First-principles data

the 180° domain wall on (010) in polar orthorhombic (Pca21) ZrO2, with the tetragonal pattern reversed and the polar layers in register, which is locally Pbca
functional: r2SCAN+rVV10
remark: not checked against measurements
barrier for the whole wall to move one step (with oxygen staying in its cation tetrahedron): 487.0 mJ/m²
field that removes the barrier for the whole wall to move at 0 K (with oxygen staying in its cation tetrahedron): 26 MV/cm
change in polarization across the wall (with oxygen staying in its cation tetrahedron): 107.4 μC/cm²
expansion across the wall: -3 pm

180-degree domain wall lying in (010) in ferroelectric Pca21 HfO2, local Pbca wall (tetragonal reversed, polar layers in register), a/b strain -1.5%/0%
functional: r2SCAN+rVV10
remark: not checked against measurements
barrier for the whole wall to move one step (with oxygen staying in its cation tetrahedron): 548.1 mJ/m²
field that removes the barrier for the whole wall to move at 0 K (with oxygen staying in its cation tetrahedron): 39 MV/cm
change in polarization across the wall (with oxygen staying in its cation tetrahedron): 112.6 μC/cm²